Simulation summary

Co10GeB3 [Fm-3m]; r2SCAN; magnetic moment per atom: 0.84 μB per atom
MoFe3Au3ZnSn [P4/nmm]; r2SCAN (remark: the magnetic order is undecided); magnetic moment per atom: 0.00 μB per atom
O3 Ru1 [P2₁/c]; HSE06+D3; magnetic moment per atom: 0.00 μB per atom
Cu2 O5 Si1 [P2₁]; r2SCAN; magnetic moment per atom: 0.00 μB per atom
Sc3NiC4 [Immm]; r2SCAN; magnetic moment per atom: 0.00 μB per atom
As2 Au2 Na1 Y1 [Pnnm]; r2SCAN+rVV10; magnetic moment per atom: 0.00 μB per atom
Mg3VCoNi [F-43m]; r2SCAN; magnetic moment per atom: 0.02 μB per atom
Ga2TeF4 [P4/nmm]; r2SCAN+rVV10; magnetic moment per atom: 0.00 μB per atom
Sr2Fe5Pt12 [R-3m]; r2SCAN; magnetic moment per atom: 1.03 μB per atom
Co1 Ga1 Sb2 [Pm]; r2SCAN+rVV10 (remark: the magnetic order is undecided); magnetic moment per atom: 0.00 μB per atom
Ag1 Al2 Fe1 [P4/nmm]; r2SCAN; magnetic moment per atom: 0.00 μB per atom
2H-NbS₂ [P6₃/mmc]; r2SCAN+rVV10; magnetic moment per atom: 0.00 μB per atom
Er2Al3N5 [Pmn21]; r2SCAN (remark: 4f moments left out); magnetic moment per atom: 0.00 μB per atom
C2 Os1 Sr2 [P-3m1]; r2SCAN; magnetic moment per atom: 0.00 μB per atom
Ag1 F6 Ti1 [P4/m]; r2SCAN+rVV10; magnetic moment per atom: 0.00 μB per atom
BaSrTiF6 [P21/m]; r2SCAN+U; magnetic moment per atom: 0.00 μB per atom
Cu6 Ga14 Ge1 Ni12 Sc6 [R3]; r2SCAN; magnetic moment per atom: 0.00 μB per atom
Co7 Pt6 [R-3m]; r2SCAN; magnetic moment per atom: 1.24 μB per atom
Sr27Se20S6 [R-3m]; r2SCANh; magnetic moment per atom: 0.00 μB per atom
Ga1 Sn5 Sr1 [R-3m]; r2SCAN; magnetic moment per atom: 0.00 μB per atom
Mn3 Mo1 N4 [Pmn2₁]; r2SCAN; magnetic moment per atom: 0.00 μB per atom
Ba1 Ca1 Si1 [Pnma]; LAK; magnetic moment per atom: 0.00 μB per atom
B1 Ge1 O5 Sc1 [Cmme]; r2SCAN; magnetic moment per atom: 0.00 μB per atom
S4 Zn2 Zr1 [P4₁22]; r2SCAN+rVV10; magnetic moment per atom: 0.00 μB per atom
SbAsS3 [Pnma]; HSE06+D3; magnetic moment per atom: 0.00 μB per atom
F1 Si1 Sn1 [P2/c]; r2SCAN+rVV10; magnetic moment per atom: 0.00 μB per atom
Mo3Cr [P4/nmm]; r2SCAN; magnetic moment per atom: 0.00 μB per atom
NaCl-type LiI; r2SCAN; magnetic moment per atom: 0.00 μB per atom
F1 Sb1 Sr2 [Cmce]; r2SCAN; magnetic moment per atom: 0.00 μB per atom
poitevinite (CuSO₄·H₂O); r2SCAN+U; magnetic moment per atom: 0.00 μB per atom
Ge2 Mo3 [P6₃/mmc]; r2SCAN; magnetic moment per atom: 0.00 μB per atom
K1 Li1 Mg2 Sb2 [P-3m1]; HSEsol; magnetic moment per atom: 0.00 μB per atom